First-principles data

[LDA on r2SCAN+rVV10 geometries] Cd in place of Al at the 180° domain wall on (11-20) in wurtzite AlN, the armchair inversion boundary, charge -1, one defect per 107 Å² of wall, wall moving held flat (remark: not checked against measurements): domain-wall propagation barrier in the absence of the defect, at equal wall area = 1.946 eV
[HSE06 on r2SCAN+rVV10 geometries] Gd in place of Hf at the head-to-tail 90° domain wall on (011) in polar orthorhombic (Pca21) Hf0.5Zr0.5O2, a twin that exchanges b and c, by the operation (a,c,b), cations ordered in planes that alternate along a, charge -1, defect at (0, 0, 0) of the non-polar parent's cell, one defect per 75 Å² of wall, wall moving with oxygen staying in its cation tetrahedron (remark: not checked against measurements): domain-wall propagation barrier in the absence of the defect, at equal wall area = 0.041 eV
[LDA on r2SCAN+rVV10 geometries] Cr(Hf) substitutional point defect at the 180° domain wall with (010) wall plane in FE orthorhombic Pca2_1 Hf0.5Zr0.5O2, cations ordered in alternating (001) layers, Pbca-type wall reversing the tetragonal pattern but keeping polar-layer registry, q = -1 defect on the (0, 0, 0) site of the paraelectric parent cell, one per 53 Å² of wall, switching path with O going through the cation plane (remark: not checked against measurements): domain-wall propagation barrier in the absence of the defect, at equal wall area = 0.766 eV
[r2SCAN on r2SCAN+rVV10 geometries] zinc substituting for gallium at the 180-degree domain wall on (21-30) in wurtzite GaN, stepped IDB* (a kink each 2½ cells), propagating through movement of those kinks, net defect charge -1, one defect in each 87 Å² of wall (remark: not checked against measurements): domain-wall propagation barrier in the absence of the defect, at equal wall area = 1.135 eV